Computed values

DFT-PBEsol run on GeWO₅ (space group I4mm) finished: density = 4.934 g/cm³, mean distance to the nearest neighbour = 1.808 Å, lattice constant a = 5.064 Å, lattice constant c = 8.830 Å, mean distance from the Ge site to its 5 nearest neighbours = 1.813 Å
HSE06@PBE run on InGaAl₂O₆ (space group R3) finished: theoretical band gap = 4.61 eV
MACE-MPA-0 (machine-learned potential) run on MgZnAl4Te8 (space group F-43m) finished: lowest optical phonon at the zone centre (negative if imaginary) = 46.77 cm⁻¹
optB88-vdW run on Zr₃Se₂S₄ (space group P1̄) finished: theoretical band gap = 0.65 eV
DFT-PBEsol run on RbZrFeAs₂ (space group I4̄m2), ISPIN = 1 finished: density of states within about 0.4 eV of the Fermi level = 0.910 states/eV per atom, energy relative to the ferromagnetic start = 520.8 meV per Fe atom
DFT (LDA) run on MgLa₂O₄ (space group I4/mmm), shear strain of +2.25% between the [110] and [001] directions (remark: doubtful) finished: hole mass (harmonic mean over directions) = 1.731 m_e
DFT-PBEsol run on Cs₂AgAsBr₆ (space group P4/mmm) finished: formation energy = -1.13 eV/atom
PBE+D3(BJ) run on NbW2MoS8 (space group P3m1), +1% biaxial strain in the (0001) plane (remark: doubtful) finished: density of states within about 0.4 eV of the Fermi level = 0.188 states/eV per atom